Calculated properties

formula  system  functional  remark  result
the reaction Si2Cl6* → SiCl2SiCl3* + Cl* on Ni-terminated δ-Ni2Si(100) (axes b < a < c) precovered with 1.9 CH2CHCH2 per nm²  1.05 nm² cell  rev-vdW-DF2  the saddle is mainly another motion than the bond's breaking  Si-Cl distance in the transition state (breaking bond) 2.10 Å; magnitude of the transition state's imaginary frequency (rigid slab) 115 cm-1; net Bader charge on the adsorbate in the transition state -0.17 e; zero-point correction to the forward barrier -0.01 eV
SiCl* + H* → HCl* + Si* on CoSi2 (110), mixed Co–Si terminated surface  -  rev-vdW-DF2  -  Si-Cl distance in the transition state (breaking bond) 2.56 Å; Cl-H distance in the transition state (forming bond) 1.47 Å; magnitude of the transition state's imaginary frequency (rigid slab) 529 cm-1; net Bader charge on the adsorbate in the transition state 0.18 e; zero-point correction to the forward barrier -0.10 eV
the reaction SiCl2F* → SiClF* + Cl* on Si/Ti-terminated C54-TiSi2(131) (axes a < b < c)  -  rev-vdW-DF2  -  Si-Cl distance in the transition state (breaking bond) 2.80 Å; magnitude of the transition state's imaginary frequency (rigid slab) 110 cm-1; net Bader charge on the adsorbate in the transition state -0.90 e; zero-point correction to the forward barrier -0.01 eV